{"formula": "monoclinic strontium magnesium fluoride SrMgF4", "sg": "P2_1/c", "xc": "r2SCAN shifted to the HSE06 gap", "n(0)": 1.43, "electronic contribution to the dielectric constant": 2.06, "589 nm refractive index": 1.44, "birefringence in the long-wavelength limit": 0.013, "optical birefringence at 589 nm": 0.014, "Abbe number Vd": 110}
{"formula": "triclinic calcium chromium tungsten oxide Ca2CrWO6", "sg": "P-1", "xc": "r2SCAN+U shifted to the HSE06 gap", "n(0)": 2.30, "electronic contribution to the dielectric constant": 5.27, "589 nm refractive index": 2.42, "birefringence in the long-wavelength limit": 0.052, "optical birefringence at 589 nm": 0.128, "energy at which direct absorption first reaches 1 per micrometre [eV]": 1.69}